First-principles data

Within r²SCAN+rVV10, Sc8Zr3S13 (scandium zirconium sulfide) (space group P-1, #2) is found to have a V/N of 18.7 Å3/atom.

Nb15Fe16Sb16 (niobium iron antimonide) (space group I-43m, #217) was studied in DFT (r2SCAN), where its shear modulus G equals 80 GPa and its Young modulus equals 207 GPa.

LiMg8Mn2ScV3O15 (space group Cm) was studied in hybrid DFT (HSE06), where its calculated electronic band gap equals 3.19 eV.

Al2TiS4 (space group P-3m1) was studied in r²SCAN+rVV10 (remark: the magnetic order is undecided), where its magnetization M equals 0.00 Bohr magnetons per atom.

Within DFT (r2SCAN), MgCu2Ag intermetallic (space group P3, #143) is found to have a calculated electronic band gap of 0.00 eV.

The (311) surface plane of TiH (titanium hydride) (space group Fm-3m, #225) was studied in DFT (r2SCAN), where its surface energy σ equals 1.88 J m-2.

CrNb2O6 (chromium niobium oxide) (space group P42/mnm, #136) was studied in r²SCANh, where its calculated electronic band gap equals 0.84 eV.

Li6Ni3Fe5CrO15 (space group P-1, #2) was studied in r²SCAN+U, where its maximum atomic magnetic moment μ_max equals 3.97 μ_B, its magnetization equals 0.95 T and its energy change from FM to the most stable non-FM ordering equals -49 meV per magnetic atom.

Within DFT (r2SCAN), FeCo intermetallic (space group R-3m, #166) is found to have a formation energy per atom of 0.01 eV atom⁻¹.

Within DFT (r2SCAN), TaFeSi (tantalum iron silicide) (space group Pnma, #62) is found to have a ρ of 10.75 g cm⁻³, an E_hull (compound itself excluded from the hull) of -63 meV/atom, a crystal binding energy relative to isolated atoms of 6.29 eV atom⁻¹ and a density of states at the Fermi energy of 0.57 per eV per atom.

SrO2 (strontium oxide) (space group R-3, #148) was studied in DD-RSH-CAM with spin-orbit coupling, where its calculated difference between the lowest direct and fundamental band gaps (E_dir − Eg) in DD-RSH-CAM equals 0.02 eV.

Within r²SCAN+rVV10, Ho2(SO4)3 (space group Pbcn) (remark: 4f moments left out) is found to have a magnetization M of 0.00 Bohr magnetons per atom.

Within r²SCAN+U, AlCr7O12 (space group R-3) is found to have a V/N of 9.6 Å3/atom.

Within DFT (r2SCAN), BaZrWN4 (barium zirconium tungsten nitride) (space group Pnma, #62) is found to have a ρ of 6.36 g cm⁻³, an E_hull (compound itself excluded from the hull) of -37 meV/atom and a crystal binding energy relative to isolated atoms of 6.21 eV atom⁻¹.

Within r²SCAN+rVV10, Mn2As2Se5 (space group P-1, #2) is found to have a maximum atomic magnetic moment μ_max of 4.30 μ_B, a magnetization of 0.00 T and an energy change from FM to the most stable non-FM ordering of -42.6 meV per magnetic atom.

SiTe2 (space group I-42d) was studied in DFT (r2SCAN), where its V/N equals 34.6 Å3/atom.

VCoP (vanadium cobalt phosphide) (space group Pnma, #62) was studied in DFT (r2SCAN), where its magnetization M equals 0.00 Bohr magnetons per atom.

Within DFT (r2SCAN), Lu6Co19Ru4 intermetallic (space group F-43m, #216) is found to have a V/N of 14.1 Å3/atom.

Within hybrid DFT (HSE06), ZnScGaZrN4 (space group P3m1, #156) is found to have a calculated electronic band gap of 2.23 eV.

Within DFT (r2SCAN), ScTi4Co3Pd12 intermetallic (space group R3m, #160) (remark: the magnetic order is undecided) is found to have a magnetization M of 0.16 Bohr magnetons per atom.

MnSc2O4 (manganese scandium oxide) (space group Fd-3m, #227) was studied in r²SCAN+U, where its net moment per magnetic atom from an unconstrained noncollinear calculation equals 0.00 μ_B.

Within DFT (r2SCAN), Ca2PtGeP4 (space group Cmmm, #65) is found to have a V/N of 20.8 Å3/atom.

Ta2Ru3 intermetallic (space group I4/mmm, #139) was studied in DFT (r2SCAN), where its compression modulus equals 253 GPa.

Within DFT (r2SCAN), InIrO (indium iridium oxide) (space group P1, #1) is found to have a calculated electronic band gap of 0.00 eV.

Within DFT (r2SCAN), the (01-12) surface plane of AgNbN2 (silver niobium nitride) (space group R-3m, #166) is found to have an ionization energy of 5.28 eV.

Within DFT (r2SCAN), chalcopyrite CuBSe2 (space group I-42d) is found to have a ρ of 5.71 g cm⁻³, an E_hull (compound itself excluded from the hull) of 42 meV/atom and a crystal binding energy relative to isolated atoms of 3.97 eV atom⁻¹.

Zn2Nb2Se5 (zinc niobium selenide) (space group Pca21, #29) was studied in r²SCAN+rVV10, where its magnetization M equals 0.00 Bohr magnetons per atom.

Within DFT (r2SCAN), the (100) surface plane of Mn2O(PO4) (space group C2/c, #15) is found to have a surface energy σ of 0.70 J m-2.

CrZn3P4 (chromium zinc phosphide) (space group R-3m, #166) was studied in r²SCAN+rVV10, where its maximum atomic magnetic moment μ_max equals 3.18 μ_B, its magnetization equals 0.00 T, its magnitude of the spin polarization at the Fermi level equals 0.00 % and its energy change from FM to the most stable non-FM ordering equals -59 meV per magnetic atom.

Within DFT (r2SCAN), LaAl4Si3 (lanthanum aluminum silicide) (space group P-3, #147) is found to have a formation energy per atom of -0.21 eV atom⁻¹.

ordered In0.5Ga2.5N2 (space group C2/m, #12) was studied in DFT (r2SCAN), where its magnetization M equals 0.00 Bohr magnetons per atom.

Within r²SCAN+rVV10, MgGeS3 (space group C2221) (no spin) is found to have a V/N of 23.6 Å3/atom.